crystal  space group  method  electrons per atom (filled shells, Gd 5d)  band centre from the Fermi level (filled shells, Gd 5d) [eV]  electrons per atom (filled shells, Gd 4f)  band centre from the Fermi level (filled shells, Gd 4f) [eV]  electrons per atom (filled shells, Y 4d)  band centre from the Fermi level (filled shells, Y 4d) [eV]
GdMg3PtRu2Y2  Amm2, #38  r2SCAN  2.3  -2.07  7.1  -4.93  2.1  -2.00